hybrid DFT (HSE06) predicts that a defect pair of a C antisite on the Si site and an interstitial H atom in 4H-carborundum in #186 (4H polytype, charge 0, spin 1/2, on the hexagonal site of Si, about Cs symmetry, nucleus: H with 1 C at 1.09 Å, part of the defect, 1.65 Å from the atom with the most spin) has a ¹H HFC A_xx (principal value of smallest magnitude) of 16.9 MHz, a ¹H hyperfine parameter A_2 (principal values ordered by magnitude) of -52.5 MHz and a largest-magnitude eigenvalue of A(¹H) of -52.7 MHz.
hybrid DFT (HSE06) predicts that interstitial H in wurtzite GaN in P63mc (charge 0, spin 1/2, about C3v symmetry, nucleus: H with 3 Ga at 2.05 Å and 3 N at 2.14 Å, part of the defect and with the most spin) (remark: this charge is never the stable one) has a ¹H HFC A_xx (principal value of smallest magnitude) of 1179 MHz, a ¹H hyperfine parameter A_2 (principal values ordered by magnitude) of 1179 MHz and a largest-magnitude eigenvalue of A(¹H) of 1181 MHz.
hybrid DFT (HSE06) gives a defect pair of a F dopant on an O site and an interstitial H atom in α-quartz silicon(IV) oxide in #154 (charge -1, spin 1/2, about C1 symmetry, nucleus: H with 2 Si at 1.63 to 1.82 Å, part of the defect, 1.82 Å from the atom with the most spin) (remark: this charge is never the stable one) a ¹H HFC A_xx (principal value of smallest magnitude) of 395 MHz, a ¹H hyperfine parameter A_2 (principal values ordered by magnitude) of 401 MHz and a largest-magnitude eigenvalue of A(¹H) of 407 MHz.